Formula; Case; Functional; Remark; Si 2p binding energy shift with respect to the average in the interior of defect-free silicon [eV]
SiO2/Si(110) stack; "Si atom (bonded to 3 Si at 2.35 to 2.42 Å; 2.1 Å from the defect's centre; 8.8 Å into the Si from the interface) at a Si vacancy (charge -2; 8.6 Å into the Si from the interface) in a stack"; HSE06 ΔSCF; "atoms' shifts narrowly missed their lab check; one small model of the interface; the frozen core made Si's shifts 12% too large in test molecules"; -0.96